Computed values

The P_Te defect in Pt2Bi3Te (P-3, No. 147) (1 in 6) was studied in DFT-HSE06 (remark: doubtful), where its electronic density of states near the Fermi level (within about 0.4 eV) equals 0.408 states/eV per atom.